First-principles data

[r²SCAN ΔSCF on r²SCAN+rVV10 geometries] a-SiO₂ with OH coverage of 4.1 nm⁻², Nb atom (in F3Nb; bonded to 3 F, and to 3 O of the surface) of the adsorbed product of the step O-H* + O-NbF4* → (O)2NbF3* + HF (earlier: NbF5 monomer binds at O-H and loses F as HF), θ = 0.69 nm⁻² (remark: not checked against measurements; one small patch, and a learned potential made the glass; the surface is metastable, as it has a lower form; the product may have lower forms; less sure for a transition metal in a compound): initial-state contribution to the niobium 3d5/2 chemical shift from niobium with 5 bonded fluorine neighbours in NbF₅ vapour = -0.75 eV
[PBEsol] hydroxyl-terminated monoclinic HfO₂(1̄11) with 2.3 terminal and 2.3 bridged OH per nm², band of the torsion of OH bonded to Hf (mixed with the motion of the slab's own bonds; one mode per cell) at the reacting site before the step O-H* + TiCl4 → O-TiCl3* + HCl, in-plane cell area of 1.3 nm² (remark: such values missed their lab check in r2SCAN+rVV10; less sure, as it couples to atoms that were held): harmonic frequency = 553 1/cm